Calculated properties

- Pt5SnP in P4/mmm: GGA-PBEsol (remark: without LO-TO splitting) highest optical phonon frequency at Γ 355 1/cm